Computed values

Formula & System & Theory & Remark & Result \\
\hline
freestanding ZrO$_2$ membrane with (111) faces and 6 cation layers, derived from the polar oIII polymorph (Pca2_1) & polar axis c, with 1 × (OH⁻ added on the positive face and H⁺ added on the negative face), doped with 1 Al for Zr and 1 interstitial H per 46 Å² cell, dopants in the outermost cation layer at the polarization's positive face & PBEsol on r2SCAN+rVV10 geometries & not checked against measurements; sensitive to the arrangement of H & Δ[E$_{vac}$(+P face) − E$_{vac}$(−P face)] on doping 0.26 eV \\
unsupported 6-cation-layer Hf$_{0.5}$Zr$_{0.5}$O$_2$ (001) slab cleaved from the monoclinic P21/c phase & Hf and Zr in alternate planes, 2×1 cell, bare, doped with 1 Si for Hf per 53 Å² cell, dopants in the middle layers & r2SCAN+rVV10 & not checked against measurements; its sign can depend on which middle layer the dopants took & vacuum-level shift on doping at the face where the level was initially higher minus that at the face where it was initially lower -0.04 eV \\
freestanding Hf$_{0.5}$Zr$_{0.5}$O$_2$ membrane with (111) faces and 6 cation layers, derived from the polar oIII polymorph (Pca2_1) & polar axis c, Hf and Zr in alternate planes, with 1 × (OH⁻ added on the positive face and H⁺ added on the negative face), doped with 1 La for Hf and 1 interstitial H per 45 Å² cell, dopants in the middle layers & r2SCAN on r2SCAN+rVV10 geometries & not checked against measurements; sensitive to the arrangement of H; its sign can depend on which middle layer the dopants took & Δ[E$_{vac}$(+P face) − E$_{vac}$(−P face)] on doping -0.22 eV \\